Calculated properties

Calculations on SnSi₁₃ [R3] with DFT (LDA) yield a computed Eg of 0.53 eV. Calculations on CsRbI₂ [P4/mmm] with AM05 (remark: doubtful) yield a reciprocal of the direction-averaged inverse hole effective mass of 1.218 m0. Calculations on WZ indium phosphide with DFT-PBE yield an incompressibility of 59 GPa. When InP (F-43m) is measured, the bulk modulus is 73 GPa. Calculations on BaPbHf2O6 [P4/mmm] with DFT-PBE (remark: doubtful) yield a reciprocal of the direction-averaged inverse hole effective mass of 1.497 m0. With DFT (LDA), we obtain for Co₂PF [R3m] (remark: doubtful) a V/N of 10.9 Å^3/atom. With SevenNet-0 (machine-learned potential), we obtain for WNbSi2 [Pmc21] a ΔEf of -0.43 eV per atom. Calculations on Sn3SiC4 [P-43m] (-1.6% biaxial strain in the (001) plane) with DFT (LDA) yield a reciprocal of the direction-averaged inverse hole effective mass of 0.489 m0, an E_strained − E_unstrained of 6.218 meV per atom and an average of the two in-plane principal stresses (tension taken as positive) of -4.543 GPa. With HSE06@PBE, we obtain for GaAl₅P₆ [P3m1] a computed direct band gap of 2.782 eV. Calculations on rhombohedral barium titanate (+2% biaxial (0001) strain at constant perpendicular cell length) with DFT-HSE06 yield a computed direct band gap of 4.471 eV. Measurements on unstrained BaTiO3 (P4mm) find a smallest direct gap of 3.05 eV (298 K, optical absorption). Calculations on GeSi₃C₄ [Cm] (+2% biaxial (001) strain at constant perpendicular cell length) with GFN1-xTB (tight binding) yield a computed Eg of 0.00 eV. Calculations on TaVN₂ [P6̄m2] (100% unlike-species pairs, P6̄m2 ordering) with DFT (LDA) (remark: doubtful: it includes the strain energy of another functional's geometry) yield an energy relative to the ordered P3m1 structure of -6.295 meV per atom. With HSE06@PBE, we obtain for Zn₆S₂Se₃Te [P3m1] a computed direct band gap of 1.151 eV. With DFT-PBEsol, we obtain for alpha-Ga2O3 [R-3c] (+1.5% shear strain between [0001] and [1-100]) an E_strained − E_unstrained of 0.554 meV per atom and a shear stress τ of 1.200 GPa. Calculations on CaTlScN2 [R3m] with PET-OMat-S (machine-learned potential) yield a ΔEf of -0.82 eV per atom. Calculations on zirconium disulfide [I4₁/amd] with PET-MAD-S 1.6 (machine-learned potential) yield a ΔE (vs. Fm3̄m phase) of -188.6 meV per atom. Calculations on Mn6PtNi [P4/mmm] with MACE-MPA-0 (machine-learned potential) yield an incompressibility of 117 GPa.